Simulation summary

An aluminum-on-silicon substitution (site 1 of 3) in SnGe2Si3N8 (Pm, no. 6) (1 in 6) was studied in r2SCAN+rVV10, where its net spin magnetisation per cell equals 1 μ_B and its largest single-site spin moment (m_max) equals 0.240 μ_B.